Q: What does LDA give for neutral O at an interstitial site in LiCa<sub>2</sub>TcH<sub>6</sub> (Fm-3m, No. 225) (40-site supercell)?
A: The calculated widest band gap in the vicinity of the Fermi level is 1.581 eV and the calculated gap between the highest occupied and lowest unoccupied levels is 1.581 eV.

Task: estimate the GGA-PBEsol result for the (110) SrSbS<sub>2</sub>I surface (P2<sub>1</sub>/m, No. 11) (16.8 Å slab).
Answer: E<sub>vac</sub> − E<sub>CBM</sub> 4.04 eV

Task: estimate the vdW-DF2 result for the (010) surface of CoCuInBi (Pmc21) (11.0 Å film).
Answer: workfunction 4.32 eV

Task: estimate the HSE result for the (100) MgIrGe surface (P4/nmm, No. 129) (10.2 Å slab) (remark: doubtful: it includes the strain energy of another functional's geometry).
Answer: surface energy σ 1.38 J m-2

Q: What does LDA give for PbMn<sub>2</sub>Br<sub>6</sub> (C2/m, No. 12)?
A: The ΔE<sub>f</sub> is -1.09 eV/atom.

Q: What does GGA-PBEsol give for the (010) Zr<sub>3</sub>MoRu<sub>2</sub>Si<sub>3</sub> surface (Amm2, No. 38) (17.7 Å slab)?
A: The electronic density of states near the Fermi level (within about 0.2 eV) is 0.535 states/eV per atom.

Task: estimate the HISS+SOC result for a sheet of SbTeCl (P3m1) (2 layers).
Answer: CBM effective mass 0.18 m_0

Task: estimate the r²SCAN+D3(BJ) result for a Zr-on-Ta substitution in 2H-TaSe<sub>2</sub> (doped with 12.5% zirconium).
Answer: unit-cell parameter a 3.477 angstrom, unit-cell edge length c 12.99 angstrom, average bond length at the dopant site (6 nearest neighbors) 2.663 angstrom and atomic volume change ΔΩ/Ω<sub>0</sub> 1.855 %